First-principles data

According to transition-state theory on r²SCAN+rVV10 (no better than guessing on published processes), the initial uptake of MoCl5 after the inhibitor pinacolborane (100 Pa; a full layer wherever it stays) on clean Mo(110) vs. amorphous SiO2 with 4.1 OH/nm² (precursor partial pressure 10 Pa) (remark: this method missed its lab check on sticking probabilities; first steps on ideal surfaces, not a film's selectivity; one patch of a glass that a learned potential made; the limits are for a further step that takes 1 s or no time; the slab has a lower form; this approach missed its lab check on selectivity; uptake on Mo(110) is rough; uptake on SiO2 is rough) has a lower bound on log10 of the ratio of uptake rates, Mo(110) to SiO2, at 400 °C of -0.2 and an upper end of the range of log10(rate on Mo(110) / rate on SiO2) for uptake at 400 °C of 1.8.